Simulation summary

Compound, Symmetry, Case, Functional, Remark, Result
"hydroxyl-terminated monoclinic HfO2 (-111) (terminal OH: 2.3 nm⁻², bridging OH: 2.3 nm⁻², H2O: 2.3 nm⁻²)", -, "N atom (in C6H19HfN3; bonded to H, 2 C and Hf; donating an H bond to O) of reacted Hf(NMe2)4 (split into C6H19HfN3 (with H from the slab, on Hf and O) and C2H7N (with H from the slab, with no bond to the surface)), adsorption density 0.76 nm⁻²", r2SCAN ΔSCF on r2SCAN+rVV10 geometries, not checked against measurements; other products may be lower, N 1s core-level shift with respect to N bound to 2 C and Hf in gas-phase Hf(NMe2)4 1.93 eV; initial-state contribution to the N 1s core-level shift relative to N bonded to 2 C and Hf in gas-phase Hf(NMe2)4 2.32 eV; final-state relaxation part of the N 1s chemical shift relative to N bonded to 2 C and one Hf in an isolated Hf(NMe2)4 molecule -0.39 eV
wurtzite AlN, P63mc, "Sc on Al's site next to Sc on Al's site, charge 0, atom: N with 2 Al at 1.85 to 1.86 Å and 2 Sc at 2.03 to 2.06 Å, 2.0 Å from the defect", r2SCAN ΔSCF, such values missed their lab check, N 1s BE shift vs. pristine crystal -0.56 eV; initial-state N 1s binding-energy shift with respect to the pristine crystal -0.25 eV; final-state contribution to the N 1s core-level shift relative to the perfect crystal -0.31 eV
"dried amorphous SiO2 substrate with exposed, strained silicon sites and 1.4 × 10¹⁴ free OH groups per cm²", -, "N atom (bonded to 2 C and Si, and to Si of the surface) of intact adsorbed SiH(NMe2)3, adsorption density 0.69 nm⁻²", r2SCAN ΔSCF on r2SCAN+rVV10 geometries, "not checked against measurements; one small patch, and a learned potential made the glass; the surface is metastable, as it has a lower form; at best metastable, as a reacted form is lower", "N 1s core-level shift (CLS) referenced to N with 2 C and one Si as bonded neighbors in the free tris(dimethylamino)silane (3DMAS) molecule 2.46 eV; N 1s XPS binding energy shift due to initial-state effects, relative to N attached to 2 C and Si in 3DMAS vapor 3.47 eV; ΔE_FS(N 1s) relative to N bonded to 2 C and Si in gaseous SiH(NMe2)3 -1.01 eV"